DFT results

| formula | symmetry | functional | remark | result |
|---|---|---|---|---|
| FrH₂I | Pmmn | r²SCAN + SOC | - | VB spin splitting 0.00 meV; spin-splitting parameter α of the valence band 0.00 eV Å; conduction-electron spin splitting 0.00 meV; spin-splitting parameter α of the conduction band 0.00 eV Å |
| Ba2Ga3Sn | Fmmm | r2SCAN | - | 5p-projected electron count per Ba site in the occupied bands 6.0; occupied Ba 5p band center relative to the Fermi level -13.80 eV; 4s-projected electron count per Ga site in the occupied bands 1.2; occupied Ga 4s band center relative to the Fermi level -6.50 eV; 4p-projected electron count per Ga site in the occupied bands 2.6; occupied Ga 4p band center relative to the Fermi level -2.31 eV |
| HfZrCTe | R3m | r2SCAN | - | Zr quadrupolar coupling magnitude 14.7 MHz; position of the highest-frequency peak in the zirconium NQR spectrum 4.42 MHz; EFG V_zz (C) 0.00 ×10²¹ V/m²; EFG V_zz (Te) 10.9 ×10²¹ V/m²; asymmetry parameter of the electric field gradient at Te 0.00 |
| Tl2DyBiS4 | P2/m | r²SCAN+rVV10 | 4f levels left out | distance to the convex hull 0.0 meV atom⁻¹; theoretical density 7.19 g/cc; ΔH_f (incl. SOC) -1.051 eV atom⁻¹ |
| LaAu₄Zn₆ | P-6m2 | r2SCAN | - | bulk resistivity times mean free path along the axis where the product is largest 17.1 ×10⁻¹⁶ Ω m² |
| Hf₄AgAuN₂ | Amm2 | r2SCAN | - | bulk resistivity times mean free path along the axis where the product is largest 42.7 ×10⁻¹⁶ Ω m² |
| NaTlPaCl6 | P-31c | r²SCAN+rVV10 | - | average partial charge on sodium by Bader partitioning 0.88 e; average partial charge on thallium by Bader partitioning 0.80 e; average partial charge on protactinium by Bader partitioning 2.50 e; average partial charge on chlorine by Bader partitioning -0.70 e |
| BaAg₅ | P6/mmm | r2SCAN | - | reflectivity for light of wavelength 450 nm 62 %; reflectivity for light of wavelength 550 nm 72 %; reflectivity for light of wavelength 633 nm 74 %; reflectivity for light of wavelength 650 nm 74 % |
| Ni12SiAs3 | P4/mmm | r2SCAN | - | g(E_F) 0.74 per eV per atom |
| YAg₂SbSe₄ | P2/m | r2SCAN | - | formation energy per atom -0.80 eV atom⁻¹ |
| CsRbGa₂As₂O₇ | Imm2 | r2SCAN | - | CBM effective mass 1.20 m_e |
| Mg₂(SO₃)(SO₄) | P-1 | r2SCAN | - | V/N 12.8 A^3/atom |
| C₇H₁₁KO₉S | P-1 | r²SCAN+rVV10 | - | CBM effective mass 31.00 m_e |
| PuGa₄ | Imma | r2SCAN | - | V/N 18.9 A^3/atom |
| TaNb₂Te₄Se₂ | P3m1 | r²SCAN+rVV10 | - | V/N 26.6 A^3/atom |
| Co₂Sc₃B₂N₃ | I4/mmm | r2SCAN | - | EFG V_zz (Co) 3.54 ×10²¹ V/m²; asymmetry parameter of the electric field gradient at Co 0.00; Co quadrupolar coupling magnitude 35.9 MHz; position of the highest-frequency peak in the cobalt NQR spectrum 7.70 MHz; EFG V_zz (B) -0.86 ×10²¹ V/m²; asymmetry parameter of the electric field gradient at B 0.00 |